DFT results

According to RPBE//r²SCAN+rVV10, the reaction Hf* + F* + Hhfac(g) → Hf(hfac)* + HF(g) at a top Hf atom (originally bonded to 6 F; already out on the surface, 6.3 Å from its lattice site) on fluorinated monoclinic HfO₂(1̄11) surface at a F coverage of 18.3 nm⁻² (in a rebuilt form of the surface, 1.31 nm² cell) (remark: not checked against measurements; the surface has many rebuilt forms, and lower ones may exist; the surface is metastable, as it has a lower form) has a ligand-uptake reaction energy of 1.41 eV.